First-principles data

non-crystalline InGaZnO4, O atom (neighbours Ga at 1.80 Å (which has 4 O), Zn at 1.86 Å (4 O), Zn at 1.94 Å (4 O); 2.52 Å from the defect) at an O vacancy (charge +2; the missing O was bonded to 1 In, 1 Ga and 1 Zn; nearest metals In at 1.7 Å, Zn at 2.1 Å, Zn at 3.0 Å, Ga at 3.1 Å and Ga at 3.4 Å), broadening = 1 eV, energy calibrated to expt. ZnO peak by LAK with a full core hole on r2SCAN geometries (remark: such values missed their lab check; a learned potential made the glass; includes a lasting rearrangement of the glass) => E_onset (O K-edge, σ = 0.25 Mb) 532.09 eV, absorption-weighted mean photon energy ⟨E⟩ at the O K edge from 528 to 548 eV 538.67 eV, oxygen K-edge absorption peak energy (1st of 4 peaks) 535.1 eV, O K-edge photoabsorption peak location (no. 2 of 4) 536.7 eV, energy of the 3rd of 4 absorption maxima at the oxygen K edge 542.1 eV, E_peak (O K-edge XAS, peak 4 of 4) 546.6 eV